Simulation summary

Within r2SCAN+U, Al6W3O16 [P-1] is found to have a V/N of 10 A^3/atom. Within DFT-PBEsol, Zr5Al3 [I4/mcm] (remark: the magnetic order is undecided) is found to have a net magnetic moment μ of 0.0 μB/atom. AlB2-type TaB2 was studied in anisotropic Eliashberg theory in r2SCAN, where its Tc within anisotropic Migdal-Eliashberg theory at the r2SCAN level equals 15.5 K. The (30-32) surface of Co3Be3SiB2 [P-62m] (no spin) was studied in DFT-PBEsol, where its surface formation energy equals 1.8 J m⁻². Within DFT-HSE06, Cu2AuTaTe4 [P-42m] is found to have a calculated band-gap energy of 1.5 eV. CaTa2O6 [Pmn21] was studied in r2SCANh, where its calculated band-gap energy equals 4.0 eV. As measured, CaTa2O6 (phase not stated) has a band gap of 4.0 eV. Within Boltzmann equation in PET-MAD, on a structure that the potential relaxed and DFT didn't, MgScIrS4 [Imma] (temperature: 300) is found to have an average lattice thermal conductivity at 300 K from the Boltzmann transport equation with a machine-learned potential of 4.32 W/m-K, a highest principal lattice thermal conductivity at 300 K from the Peierls–Boltzmann equation with a machine-learned force field of 5.83 W/m-K, a lattice contribution to the thermal conductivity at 300 K, minimized over direction (Boltzmann equation, ML interatomic potential) of 3.10 W/m-K, a highest-to-lowest directional ratio of lattice thermal conductivity κl at 300 K obtained by solving the BTE with a machine learning potential (MLP) of 1.88, an isotopically pure mean κL at 300 K (MLIP, BTE) of 4.34 W/m-K and a mean frequency-normalised phonon linewidth at 300 K from MLIP-based Boltzmann transport of 1.71 %. MoSi2 [P63/mmc] was studied in HSE06 with spin-orbit coupling, where its calculated band-gap energy equals 0.0 eV. CsZnInAs2 [P21/c] was studied in HSE06+D3, where its ΔEf equals -0.5 eV/atom. La4LuBiV6O24 [F222] was studied in DFT-r2SCAN, where its ΔEf equals -3.1 eV/atom. Ra2Sn [Fm-3m] was studied in DFT-r2SCAN, where its shear modulus of elasticity equals 10 GPa and its E-modulus equals 25 GPa. Cs6PtBi2 (0001) [R-3m] was studied in DFT-r2SCAN, where its surface formation energy equals 0.1 J m⁻². ZnSi7P2 [R3m] was studied in DFT-HSE06, where its net magnetic moment μ equals 0.0 μB/atom. Within r2SCAN+rVV10, KBaAs [F-43m] is found to have a volumetric mass density of 3.58 g cm⁻³, an E_compound − E_competing phases of 44 meV/atom and a cohesive energy per atom of 3.04 eV/atom. Pr3Os4Ge13 [Pm-3n] was studied in DFT-r2SCAN (remark: 4f moments left out), where its net magnetic moment μ equals 0.0 μB/atom. TaBS [P-3m1] was studied in linear response in r2SCAN, where its λ equals 0.31. Within HSE06 without dispersion (on r2SCAN+D4's structures), BiAsO3 [P21/c] (scheme: MBD-FI, parts: layers) is found to have an exfoliation energy (HSE06, no vdW correction) of 6.8 meV/Å^2. NaSb5Te8 [P2/m] (temperature: 600, bands: hse06, carriers: holes, doping: 19) was studied in phonons at Γ and the response to a field (r2SCAN+rVV10), where its εs (AMSET input) equals 114.8 and its effective polar optical phonon energy ħω_po equals 16 meV. SrZnOTe [R3m] (carriers: holes) was studied in a thermal average over PBEsol's bands (fitted to HSE06's, with spin-orbit coupling), where its conductivity effective mass of holes from the HSE06 band structure equals 0.343 mₑ. ScNiAs [F-43m] was studied in DFT-r2SCAN, where its compression modulus equals 127 GPa. WS2 (10-10) [P31m] was studied in r2SCAN+rVV10 (remark: perhaps lowered by a distortion), where its surface formation energy equals 0.8 J m⁻². MgAu2HfS4 [P2/m] was studied in DFT-HSE06, where its net magnetic moment μ equals 0.0 μB/atom. Cd4SbPI2 [Pc] was studied in r2SCAN+rVV10, where its volumetric mass density equals 5.19 g cm⁻³, its E_compound − E_competing phases equals 32 meV/atom and its cohesive energy per atom equals 2.13 eV/atom. Within DFT-r2SCAN, Ba4AlVO8 [Pc] (temperature: 300) is found to have a highest directional κL at 300 K (r2SCAN) of 1.11 W/m-K, a r2SCAN-BTE orientationally averaged lattice thermal conductivity at 300 K in the isotopically pure limit of 0.89 W/m-K, a four-phonon contribution to the total scattering rate of heat-carrying phonons at 300 K (BTE, r2SCAN) of 20.3 %, a cutoff MFP giving half of the total lattice thermal conductivity at 300 K by the BTE with the r2SCAN meta-GGA of 9.3 nm, a lattice thermal conductivity κa at 300 K from r2SCAN BTE calculations of 0.80 W/m-K and a κph(300 K) parallel to b from the Peierls–Boltzmann equation at the r²SCAN level of 1.11 W/m-K.